First-principles data

Formula & Case & Theory & Remark & Result \\
\hline
scission of the Si-N bond of Si(NH$_{2}$)$_{2}$F-NHSiH$_{3}$ (a Si3N4 model cluster) by H$_{2}$F$_{3}$⁻ in aqueous solution & 3 extra explicit H2O, [etchant] = 1 M, associative pathway & LC-ωPBE-D3(BJ)/SMD//B3LYP-D4 & this method missed its lab check & ΔG of the reactant complex vs. separated reactants (25 °C) 13.3 kJ mol⁻¹; ΔG‡(TS1) vs. separated reactants (Si–F formation, 25 °C) 38.7 kJ mol⁻¹; Gibbs energy change from the separated reactants to the first intermediate (adduct) at 25 °C -33.5 kJ mol⁻¹; ΔG‡(TS2, H transfer) measured from the separated reactants at 25 °C -20.3 kJ mol⁻¹; relative free energy at 25 °C of the adduct formed as the second intermediate, with the sum of the isolated reactants set to zero -42.5 kJ mol⁻¹; ΔG(TS3, Si–O formation) vs. separated reactants at 25 °C -15.1 kJ mol⁻¹ \\
clean Si(001)-2×1 & band of the antisymmetric deformation of SiH3 bonded to Si (2 modes per cell) at the reacting site after the step SiH4(g) → SiH3* + H* (at the two atoms of one dimer (bare Si and bare Si)), 2.4 nm² cell & DFT-PBEsol & not checked against measurements; the product may have lower forms; rough, from few k-points & absolute IR intensity A per cell (E ∥ surface, both directions summed) 79 km/mol \\
Ru(0001) with 4.0×10¹⁴ cm⁻² F adsorbed on the terrace & etch step *RuF5 + *F → RuF6(g) (the Ru is an adatom, and takes F from the terrace), 1.01 nm² surface cell & r2SCAN+rVV10 & not checked against measurements; the open-shell product is less sure & ΔE$_{r}$ for forming the separated products 6.40 eV; product desorption energy from the most stable adsorption geometry found 5.15 eV \\
a-Si$_{3}$N$_{4}$ with 4.3 NH$_{2}$/nm² and 4.3 NH/nm² & reaction NH2* + iPrOH → OiPr* + NH3 (iPrOH = isopropanol), in-plane cell area 1.16 nm², pressure of the gas 10 Pa & transition-state theory on HSE06-D3(BJ)//r2SCAN+rVV10 & r2SCAN+rVV10 missed its lab check on sticking probabilities; its edge-sharing tetrahedra may be unusually reactive; one patch of a glass that a learned potential made; the slab has a lower form; with estimated vibrations & log10 of the site-normalized net reaction rate in s⁻¹ at 150 °C, with competing channels neglected -9.4; log10 of the site-normalized net reaction rate in s⁻¹ at 250 °C, with competing channels neglected -7.8; log10 of the site-normalized net reaction rate in s⁻¹ at 350 °C, with competing channels neglected -6.7; log10 of the site-normalized net reaction rate in s⁻¹ at 450 °C, with competing channels neglected -5.8 \\